Calculated properties

* V2Te3 [R-3]: DFT-PBE formation energy -0.31 eV/atom
* PtSeTe [P3m1], Sb_Te center, site fraction 1/9: DFT-PBEsol density of states within about 0.4 eV of the Fermi level 0.304 states/eV per atom